Calculations on antipolar orthorhombic (Pbca) Hf0.5Zr0.5O2 with Ca on 3.12% of the cation sites and compensating vacancies on 1.56% of the O sites (clamped to the polar phase's (001) plane at -1% biaxial strain, in its own lowest orientation, one quasi-random Zr16Hf15CaO63 cell) with r2SCAN+rVV10 yield a mean Bader charge of Ca of 1.58 e, a mean Bader charge of Hf of 2.72 e, a mean Bader charge of Zr of 2.69 e and a mean Bader charge of O of -1.36 e.